Simulation summary

rev-vdW-DF2//r2SCAN+rVV10 run on initially unpassivated silver (100) surface with bromine adsorbed to an areal density of 3.0 atoms/nm², removal of one surface atom as AgBr(g), surface area of 1.33 nm² per cell (remark: not checked against measurements; an upper bound) finished: removal energy (at the easiest site found, with any ligands taken from the surface) = 3.29 eV